Computed values

Crystal & Symmetry & Case & Functional & Remark & Result \\
\hline
BGa7N8 & No. 8 & Be atom occupying a B lattice site (Be_B) & r2SCAN with HSE06 band edges & - & transition level above valence band (0/-1) 0.15 eV; transition level below conduction band (0/-1) 3.25 eV \\
alpha-OSn & - & defect pair of an O vacancy defect and a Ga atom occupying a Sn lattice site (v_O–Ga_Sn) & HSE06 & - & binding energy (positive if they attract) (Ga_Sn(-1) + v_O(+2) → Ga_Sn–v_O(+1)) 0.71 eV; binding energy (positive if they attract) (Ga_Sn(-1) + v_O(0) → Ga_Sn–v_O(-1)) 0.17 eV \\
O4SrY2 & No. 227 & excess electron self-trapped as a small polaron & r²SCAN & no self-trapped carrier was found & trapping energy 0.00 eV \\
γ-Nb5Si3 & - & arsenic dissolved at low concentration & r²SCAN & it replaces Si; with a chemical potential of -1.37 eV for the replaced atom & heat of solution from its element -1.36 eV \\
chalcopyrite N2SnZn & - & interstitial H (H_i), at the allowed chemical potentials that minimize its formation energy & r2SCAN with HSE06 band edges & - & formation energy with Fermi level in mid gap 0.13 eV \\
Er3LaS6 & No. 11 & (001) surface, S termination above ErS & r²SCAN & - & outer atoms move out from slab middle (S) 0.09 Å \\
GdIn2Ni & No. 63 & (001) surface, In termination above GdNi & r²SCAN & - & tensile surface stress averaged over directions 1.9 N/m \\
zircon (O4SiZr) & - & defect pair of a P atom occupying a Si lattice site and a F atom occupying an O lattice site (P_Si–F_O) & PBE0 & some electrons of F_O–P_Si(-4) may be the host's own & transition level above valence band (0/-4) 6.39 eV \\
CuF4Ni & No. 14 & (001) surface, F termination above F and CuNi, from the bulk band edges & HSE06 & - & electron affinity 4.42 eV \\
CrMgO4 & No. 12 & (001) surface, O termination above Cr, from the bulk band edges & r²SCAN & - & electron affinity 5.63 eV \\
CuO8V3 & No. 2 & (10-2) surface, O termination above O & r²SCAN & - & outer atoms move out from slab middle (O) 0.04 Å \\
B2Na4O5 & No. 15 & B–Na antisite pair, charge: 0 & r²SCAN & ends as another defect, in which an exchanged atom lies far from the site that it was given & energy to exchange two nearby atoms 3.22 eV \\
C14H8Cu2N6O & No. 15 & - & r2SCAN+rVV10 with HSE06 band edges & only lower bounds & n type limit below conduction band 1.46 eV \\
NbS4Ta & No. 6 & - & r2SCAN+rVV10 & - & calculated band gap 0.20 eV \\
Ag2O5Te2 & No. 46 & - & r2SCAN+rVV10 & - & energy above hull 70 meV/atom; cohesive energy 3.62 eV/atom; density 6.90 g/cm³; formation energy with spin-orbit coupling -0.767 eV/atom \\
stibnite (S3Sb2) & - & Sb vacancy defect (v_Sb), 4c site (0.03, 0.25, 0.17) & r2SCAN+rVV10 with HSE06 band edges & - & emission width at 300 K (electron capture at charge +2) 0.31 eV \\
Mg2TiO4 & P4122 & O vacancy, site 8d at 0.03 0.26 0.75 & HSE06 & further charges may be stable & transition level above valence band (+2/+1) 3.80 eV; transition level below conduction band (+2/+1) 1.44 eV; transition level above valence band (+1/0) 4.05 eV; transition level below conduction band (+1/0) 1.18 eV \\
La3MoO7 & No. 19 & (010) surface, O termination above O (out of 3 O), a half-occupied layer of La2Mo2, 2 O (out of 3 O), La4O6, O, 3 O and La2Mo2 & r2SCAN+U & - & moment within spheres of topmost atoms (Mo) 0.45 μB \\
O7Pr3Sb & No. 63 & (201) surface, O (out of PrSbO2) termination above PrO (out of PrO2), O, PrO (out of PrO2) and PrSbO2, from the bulk band edges & HSE06 & 4f levels left out & ionization potential 7.10 eV \\
CaGa2Pt3 & No. 191 & (20-21) surface, a half-occupied layer of Ca termination above Ga & r²SCAN & - & surface energy 1.30 J/m² \\
alpha-Al2O3 & - & defect pair of a N atom occupying an O lattice site and a C atom occupying an O lattice site (N_O–C_O) & HSE06 & - & net spin moment (charge +2) 1 μB; net spin moment (charge 0) 1 μB; net spin moment (charge -1) 0 μB; net spin moment (charge -2) 1 μB; net spin moment (charge -3) 0 μB \\
GePdTi & No. 189 & (0001) surface, Ti3Ge termination above Pd3Ge2 & r²SCAN & - & work function 4.11 eV \\
Al3InP4 & No. 215 & P antisite on the Al site (P_Al) & r2SCAN with HSE06 band edges & - & zero phonon line (electron capture at charge +2) 1.24 eV; relaxation energy (electron capture at charge +2) 0.27 eV; mean phonon energy (electron capture at charge +2) 40 meV; lower bound on the Huang Rhys factor (electron capture at charge +2) 6.7; classical barrier to nonradiative capture (electron capture at charge +2) 0.89 eV; emission peak if radiative (electron capture at charge +2) 0.98 eV \\
NaMgAs & P4/nmm & (100) surface, ending in NaMgAs over NaMgAs, from the bulk band edges & HSE06 & - & ionization potential 4.65 eV \\